First-principles data

## WMoSe4 (P-6m2), neutral W vacancy, 24-atom cell
LDA results
calculated energy gap between occupied and unoccupied states: 0.000 eV

## YCl, Cl-site I (ICl) in a sheet, 1/18 substitution
AM05 results
calculated energy gap between occupied and unoccupied states: 0.000 eV

## CaMg3H8 (Immm), Ga substituting for Mg (site 1 of 2), 1 in 6
RPBE results
calculated energy gap between occupied and unoccupied states: 0.000 eV

## GeSi2 (Cm), P substituting for Si (site 5 of 8), 6.25% P
PBE results
calculated energy gap between occupied and unoccupied states: 0.000 eV

## ZrPtS2Se2, S-site I (IS) (next to 1 Pt and 2 Zr) in a sheet, I doping level: 12.5%
HSEsol results
calculated energy gap between occupied and unoccupied states: 0.841 eV
total magnetic moment per cell: 1 μ_B
maximum spin magnetic moment on a single atom: 0.260 μ_B

## GaAlAsSb (P3m1)
PBE results
calculated energy gap between occupied and unoccupied states: 0.000 eV

## antifluorite Mg2Si, neutral Si self-interstitial (Si(i)), 24 atoms per supercell
HSE06 results
calculated energy gap between occupied and unoccupied states: 0.000 eV

## Si6Ge5Sn (No. 156)
PBE results
calculated energy gap between occupied and unoccupied states: 0.191 eV